Computed values

We ran r2SCAN+SOC on a (100) slab of Y-Cu-Ga compound YCu₂Ga₂ (space group P4/nmm) (4.0 Å thin film) and found that its work function is 4.15 eV.
We ran DFT (PBEsol) on a (110) slab of Nb-Mo compound NbMo (space group Pm3̄m) (6.8 Å thin film) and found that its density of states within about 0.2 eV of the Fermi energy is 1.152 states/eV per atom.
We ran DFT (PBEsol) on a (311)-oriented slab of Ir-Sn compound IrSn₂ (ca. 8 Å thick, outermost tin exchanged for lead) and found that its work function is 4.31 eV.
We ran HSEsol on Ge substituting for Al in Nb4AlC2P (space group P-6m2) (1 in 4) and found that its density of states within about 0.4 eV of the Fermi energy is 0.305 states/eV per atom.